DFT results

1. CsLi3(N3)4 (C2): DFT-r2SCAN formation enthalpy -0.1 eV atom⁻¹
2. Co3NiTa2 (R-3m, no. 166): DFT-r2SCAN formation enthalpy -0.1 eV atom⁻¹
3. KAgCl2 (P-3m1): r2SCAN+rVV10 formation enthalpy -1.4 eV atom⁻¹
4. Ge3IrLi6O12 (P1, no. 1): DFT-r2SCAN formation enthalpy -1.8 eV atom⁻¹